{"compound": "monoclinic ZrO2", "space_group": "P21/c", "system": "Ga on Zr's site, charge +1, spin 1, about C1 symmetry, nucleus: O with 1 Ga at 2.13 Å and 2 Zr at 2.28 to 2.36 Å, with the most spin", "method": "DFT-HSE06", "remark": "a lower, rearranged state exists", "net p-electron spin within the atom's projector augmented-wave sphere [electrons]": 0.708}
{"compound": "rutile germanium oxide", "system": "N substituting for O neighboring Al substituting for Ge, charge +1, spin 1/2, about C1 symmetry, nucleus: O with 3 Ge at 1.85 to 1.92 Å, 2.5 Å from the atom with the most spin", "method": "DFT-HSE06", "remark": "this charge is never the stable one", "net p-electron spin within the atom's projector augmented-wave sphere [electrons]": 0.012}